Simulation summary

We ran r2SCAN on a-(ZrO₂)₀.₆₁₁(Al₂O₃)₀.₂₅₇(Ta₂O₅)₀.₁₃₂ (remark: a learned potential made the glass) and found that its static dielectric constant is 17.0.

When a-Si₀.₉₂Ca₀.₀₈O₀.₃₅N₁.₀₅ is calculated with r2SCAN+rVV10 (remark: a learned potential made the glass), the material density is 2.924 g cm⁻³, the E is 198 GPa, the average number of nearest neighbors per cation is 4.17, the average bond length d_avg is 1.810 Å and the E_form is -1.53 eV/atom.

We ran r2SCAN on a-Si₀.₅₂B₀.₄₈O₀.₆₇N₀.₇₃ (remark: a learned potential made the glass) and found that its static dielectric constant is 5.25.

We ran r2SCAN+rVV10 on a-As₂₉Sb₂₀Te₅₁ (at.%) (remark: a learned potential made the glass) and found that its material density is 5.589 g cm⁻³, its E is 21.0 GPa, its mean coordination is 2.62, its average bond length d_avg is 2.749 Å and its E_form is 0.0660 eV/atom.

We ran r2SCAN with HSE06's shift on a-In₂O₃–Ga₂O₃–ZnO (51.4 mol% In₂O₃, 28.8 mol% Ga₂O₃, 19.8 mol% ZnO) (remark: a learned potential made the glass) and found that its refractive index at 633 nm is 2.047.

When amorphous Ge35Se45Te20 is calculated with r2SCAN with HSE06's shift (remark: a learned potential made the glass), the refractive index at 1550 nm is 3.090.

We ran r2SCAN+rVV10 on amorphous As22In17S61 (remark: a learned potential made the glass) and found that its material density is 3.678 g cm⁻³, its E is 25.7 GPa, its mean coordination is 3.01, its average bond length d_avg is 2.446 Å and its E_form is -0.292 eV/atom.

When amorphous B46Si28H20N6 at 1.614 g/cm³ is calculated with r2SCAN+rVV10 (remark: a learned potential made the glass), the E is 63.9 GPa, the mean coordination is 4.83, the average bond length d_avg is 1.928 Å, the E_form is 0.0840 eV/atom and the hydrostatic pressure P is -1.2 GPa.

When a-Ge₃₃As₉Te₅₈ (at.%) is calculated with r2SCAN with HSE06's shift (remark: a learned potential made the glass), the refractive index at 1550 nm is 4.539.

When a-(La₂O₃)₀.₄₂₉(SiO₂)₀.₄₇₁(HfO₂)₀.₁ is calculated with r2SCAN+rVV10 (remark: a learned potential made the glass), the material density is 5.469 g cm⁻³, the E is 80.7 GPa, the average number of nearest neighbors per cation is 6.04, the average bond length d_avg is 2.291 Å and the E_form is -3.54 eV/atom.

When a-(SnO₂)₀.₆₅₈(In₂O₃)₀.₂₀₈(Al₂O₃)₀.₁₃₄ is calculated with r2SCAN+rVV10 (remark: a learned potential made the glass), the material density is 6.135 g cm⁻³, the E is 123 GPa, the average number of nearest neighbors per cation is 5.53, the average bond length d_avg is 2.056 Å and the E_form is -2.02 eV/atom.

When a-Ge₃₁Sb₂₅Te₉.₂Se₃₄.₈ (at.%) is calculated with HSE06 (remark: a learned potential made the glass), the theoretical band gap excluding tail states is 1.46 eV.

When a-(Al₂O₃)₀.₄₇₁(SrO)₀.₃₉₇(SiO₂)₀.₁₃₂ is calculated with r2SCAN with HSE06's shift (remark: a learned potential made the glass), the theoretical Tauc band gap is 5.43 eV and the refractive index at 633 nm is 1.650.

When amorphous Ta51Ti25Hf24 oxide is calculated with r2SCAN+rVV10 (remark: a learned potential made the glass), the material density is 7.267 g cm⁻³, the E is 109 GPa, the average number of nearest neighbors per cation is 5.85, the average bond length d_avg is 1.997 Å and the E_form is -3.24 eV/atom.

We ran r2SCAN on a-(La₂O₃)₀.₆₀₄(Al₂O₃)₀.₂₂₆(HfO₂)₀.₁₁₃(Sc₂O₃)₀.₀₅₇ (remark: a learned potential made the glass) and found that its static dielectric constant is 21.8.

We ran r2SCAN with HSE06's shift on a-Si₈₈H₁₂ (density 2.144 g/cm³) (remark: a learned potential made the glass; this method failed a lab check: refractive index) and found that its refractive index at 633 nm is 4.060.